First-principles data

Sn2Ge3Se6 (C2) / AM05 (remark: doubtful: it includes the strain energy of another functional's geometry) / energy relative to the composition-weighted average of Sn₅Se₆ and Ge₅Se₆ in their C2/m forms: 6.636 meV/atom
Sn₄GeSe₆ (No. 12) / AM05 (remark: doubtful: it includes the strain energy of another functional's geometry) / energy relative to the composition-weighted average of Sn₅Se₆ and Ge₅Se₆ in their C2/m forms: 4.352 meV/atom